Computed values

Crystal  Space group  Case  Functional  Remark  Result
loss of one H atom from adsorbed CoH(PF3)3 to the surface, forming Co(PF3)3* and H*, on Si-terminated CoSi2(111)  -  -  r²SCAN+rVV10//rev-vdW-DF2  this method puts whole depositions too far uphill  energy of reaction with all species adsorbed separately -0.22 eV
β-Si3N4  P63/m  interstitial Fe, charge 0, spin 1, about S6 symmetry, nucleus: N with 3 Si at 1.74 to 1.75 Å, 2.48 Å from the atom with the most spin, mean of 6 alike  HSE06  -  ¹⁴N Fermi contact hyperfine constant 1.98 MHz; dipolar hyperfine coupling T of ¹⁴N (A∥ = A_iso + 2T) 0.71 MHz; quadrupolar coupling constant C_Q for nitrogen-14 -1.74 MHz; η 0.17; Voronoi spin population of the atom 0.002 electrons; s-orbital spin population in the atom's PAW sphere 0.001 electrons